GW (G0W0@r2SCAN) run on Ba2ZnBi2 (Ibam) finished: computed band-gap energy = 0.7 eV
r2SCAN+rVV10 run on C13H16O4 (P21) finished: computed band-gap energy = 4.5 eV
HSE06 run on monoclinic FrMn₂P₆O₁₈ (C2/m) finished: computed band-gap energy = 0.0 eV
HSE06 run on trigonal BiCoRuO₆ (P312) finished: computed band-gap energy = 0.0 eV
r2SCAN run on cubic ScTiCo₄ (F-43m) finished: computed band-gap energy = 0.0 eV
HSE06 run on Hg2PCl2 (C2/m) finished: computed band-gap energy = 2.6 eV
r2SCAN run on orthorhombic Hf₂As (Pnnm) finished: computed band-gap energy = 0.0 eV
HSE06 run on monoclinic CuZrF₆ (C2/m) finished: computed band-gap energy = 4.8 eV